According to GGA-PBEsol, Hf₂TiSi₂ (space group P4/mbm) has a mass density of 9.12 g/cm³, an energy relative to the most stable decomposition products of 41 meV/atom and an electronic density of states at the Fermi level N(E_F) of 0.84 per eV per atom.